When the Na interstitial (Naᵢ) in 2H-MoSe₂ (chemical potentials referenced to the elemental phases) is calculated with HSE06 (remark: a lower state may be missing; not checked against measurements), the formation energy with Fermi level in mid gap is -0.04 eV, the most stable charge with Fermi level in mid gap is 1 e and the formation energy with Fermi level at valence band top (charge +1) is -0.74 eV.
We ran HSE06 on Ag on La's site in hexagonal La2O3 in P-3m1 (with the pure elements as reservoirs) (remark: a hybrid suits this metal reservoir poorly; not checked against measurements) and found that its formation energy with Fermi level in mid gap is 7.84 eV, its most stable charge with Fermi level in mid gap is -2 e, its formation energy with Fermi level at valence band top (charge +2) is 7.31 eV, its formation energy with Fermi level at valence band top (charge 0) is 9.91 eV, its formation energy with Fermi level at valence band top (charge -2) is 13.12 eV and its formation energy with Fermi level at valence band top (charge -4) is 23.03 eV.
We ran HSE06 on an Y dopant on a Mo site (Y_Mo) in 3R-MoS₂ (chemical potentials referenced to the elemental phases) (remark: a hybrid suits this metal reservoir poorly; not checked against measurements) and found that its formation energy with Fermi level in mid gap is 0.48 eV, its most stable charge with Fermi level in mid gap is -2 e, its formation energy with Fermi level at valence band top (charge -1) is 1.16 eV, its formation energy with Fermi level at valence band top (charge -2) is 1.81 eV and its formation energy with Fermi level at valence band top (charge -3) is 2.97 eV.
When a Zn dopant on an In site (Zn_In) in bixbyite In₂O₃ (Wyckoff position 24d, 6 O neighbors, mean distance 2.19 Å, chemical potentials referenced to the elemental phases (Δμ_i = 0)) is calculated with r2SCAN with HSE06 band edges (remark: not checked against measurements), the formation energy with Fermi level in mid gap is 2.75 eV and the most stable charge with Fermi level in mid gap is -1 e.
We ran r2SCAN+rVV10 with HSE06 band edges on a Te dopant on a S site (Te_S) in tungstenite (S₂W) in No. 194 (chemical potentials referenced to the elemental phases) (remark: not converged with the cell's size; not checked against measurements) and found that its formation energy with Fermi level in mid gap is 1.50 eV and its most stable charge with Fermi level in mid gap is 0.00 e.
When the B interstitial (Bᵢ) in α-AlF₃ in No. 167 (chemical potentials referenced to the elemental phases) is calculated with rev-vdW-DF2 with HSE06 band edges (remark: a lower state may be missing; not checked against measurements), the formation energy with Fermi level in mid gap is 4.21 eV and the most stable charge with Fermi level in mid gap is 1 e.
We ran rev-vdW-DF2 with HSE06 band edges on the Ti interstitial (Tiᵢ) in hexagonal CdS (chemical potentials referenced to the elemental phases) (remark: a lower state may be missing; not checked against measurements) and found that its formation energy with Fermi level in mid gap is 0.14 eV and its most stable charge with Fermi level in mid gap is 2 e.
We ran HSE06 on a W dopant on an Al site (W_Al) in wurtzite AlN (chemical potentials referenced to the elemental phases) (remark: a hybrid suits this metal reservoir poorly; not checked against measurements) and found that its formation energy with Fermi level in mid gap is 5.30 eV, its most stable charge with Fermi level in mid gap is 1 e, its formation energy with Fermi level at valence band top (charge +3) is -1.41 eV, its formation energy with Fermi level at valence band top (charge +2) is 0.25 eV, its formation energy with Fermi level at valence band top (charge +1) is 2.50 eV and its formation energy with Fermi level at valence band top (charge 0) is 6.57 eV.
We ran HSE06 on a Pt dopant on a Zr site (Pt_Zr) in monoclinic O₂Zr (chemical potentials referenced to the elemental phases) (remark: a hybrid suits this metal reservoir poorly; not checked against measurements) and found that its formation energy with Fermi level in mid gap is 10.44 eV, its most stable charge with Fermi level in mid gap is 0.00 e, its formation energy with Fermi level at valence band top (charge +2) is 9.46 eV, its formation energy with Fermi level at valence band top (charge +1) is 9.51 eV, its formation energy with Fermi level at valence band top (charge 0) is 10.44 eV and its formation energy with Fermi level at valence band top (charge -2) is 16.27 eV.
We ran rev-vdW-DF2 with HSE06 band edges on the Mo interstitial (Moᵢ) in hexagonal BN (chemical potentials referenced to the elemental phases) (remark: a lower state may be missing; not checked against measurements) and found that its formation energy with Fermi level in mid gap is 4.76 eV and its most stable charge with Fermi level in mid gap is 0.00 e.
When a La dopant on a Pb site (La_Pb) in O₆Pb₂TiZr in No. 160 (Wyckoff site 3a, coordination number 9 with O ligands, mean distance 2.77 Å, each chemical potential equal to the energy per atom of the pure element) is calculated with HSE06 (remark: a lower state may be missing; a hybrid suits this metal reservoir poorly; not checked against measurements), the formation energy with Fermi level in mid gap is -6.20 eV, the most stable charge with Fermi level in mid gap is 1 e, the formation energy with Fermi level at valence band top (charge +1) is -8.17 eV and the formation energy with Fermi level at valence band top (charge 0) is -4.89 eV.
We ran HSE06 on a Ru dopant on a B site (Ru_B) in cubic AsB (chemical potentials referenced to the elemental phases) (remark: a hybrid suits this metal reservoir poorly; not checked against measurements) and found that its formation energy with Fermi level in mid gap is 2.58 eV, its most stable charge with Fermi level in mid gap is 1 e, its formation energy with Fermi level at valence band top (charge +1) is 1.67 eV, its formation energy with Fermi level at valence band top (charge 0) is 2.58 eV and its formation energy with Fermi level at valence band top (charge -1) is 4.05 eV.
We ran r2SCAN+rVV10 with HSE06 band edges on a Ge dopant on a Se site (Ge_Se) in As₂Se₃ in No. 12 (Wyckoff position 4i, 3-fold coordinated by As at 2.64 Å on average, Δμ_i = 0 for all elements (elemental references)) (remark: a lower state may be missing; not checked against measurements) and found that its formation energy with Fermi level in mid gap is 1.30 eV and its most stable charge with Fermi level in mid gap is -2 e.
We ran HSE06 on a Ge dopant on a Ti site (Ge_Ti) in anatase O₂Ti in No. 141 (chemical potentials referenced to the elemental phases) (remark: a hybrid suits this metal reservoir poorly; not checked against measurements) and found that its formation energy with Fermi level in mid gap is 4.91 eV, its most stable charge with Fermi level in mid gap is 0.00 e, its formation energy with Fermi level at valence band top (charge +2) is 3.35 eV and its formation energy with Fermi level at valence band top (charge 0) is 4.91 eV.
When interstitial Li in beta-Ga2O3 in C2/m (with the pure elements as reservoirs) is calculated with r2SCAN with HSE06 band edges (remark: a lower state may be missing; not checked against measurements), the formation energy with Fermi level in mid gap is -1.78 eV and the most stable charge with Fermi level in mid gap is 1 e.
When Ti on In's site in zinc-blende InSb in F-43m (with the pure elements as reservoirs) is calculated with HSE06 (remark: an unsure finite-size correction; a hybrid suits this metal reservoir poorly; not checked against measurements), the formation energy with Fermi level in mid gap is 0.53 eV, the most stable charge with Fermi level in mid gap is 0.00 e and the formation energy with Fermi level at valence band top (charge 0) is 0.53 eV.